Calculated properties

B19 TiPd in Pmma, No. 51, +2.4% biaxial strain in the (100) plane by r²SCAN => theoretical band gap 0.00 eV
CsZn₂BO₃Cl₂ in R32, No. 155, -1.5% biaxial strain in the (0001) plane by SevenNet-0 (machine-learned potential) (remark: without LO-TO splitting) => highest zone-center phonon frequency 1233 cm-1